Computed values

revPBE run on Mg2Hg2Se3Te (Cm) finished: formation energy from the elements = -0.74 eV per atom